Computed values

CH2 adsorbed on Ru(0001) precovered with 0.6 cymene per nm², 1.59 nm² cell, cymene: p-cymene / RPBE//rev-vdW-DF2 (remark: the same calculation in rev-vdW-DF2 missed its lab check on clean surfaces; the clean surface's cell may differ in width) / adsorption energy relative to that on the clean surface (positive = destabilized) 0.08 eV